Simulation summary

When MgTiO3 (R-3) is measured, the band gap is 3.7 eV (298 K). HSE predicts that lithium niobate-type magnesium metatitanate has a computed band gap of 5.04 eV.

HSE predicts that PdP$_{2}$S$_{6}$ (Pmna) has a hole mass (harmonic mean over directions) of 0.903 m_e.

SevenNet-l3i5 (machine-learned potential) gives CaNi$_{4}$O$_{8}$ (R$\bar{3}$m) (biaxial ε$_{∥}$ = +1%, (0001) plane) a volume of 12.4 Å³/atom.

GGA-PBEsol gives Ta$_{4}$VCN$_{4}$ (P3m1) a formation energy of -1.11 eV/atom.

r²SCAN predicts that In3Al2P4Sb (Imm2) (-1.6% uniaxial strain along [100]) has a lowest optical phonon at the zone centre (negative if imaginary) of 44.77 cm⁻¹.

PBEsol+SOC predicts that Mn2SnSe4 (Cmmm) (on the lattice of Mn2SnS4) has a net magnetic moment of 0.00 μB/atom.

HSE gives Mg2HfIn (P4/mmm) an elastic constant C13 of 40.02 GPa, an elastic constant C33 of 118.3 GPa, an elastic constant C44 of 58.67 GPa, a Poisson's ratio (Hill average) of 0.223, a longitudinal speed of sound in a polycrystal of 4.514 km/s and a transverse speed of sound in a polycrystal of 2.695 km/s.

TASK predicts that NaTaAs$_{2}$ (I$\bar{4}$2d) (remark: doubtful) has a hole mass (harmonic mean over directions) of 0.740 m_e.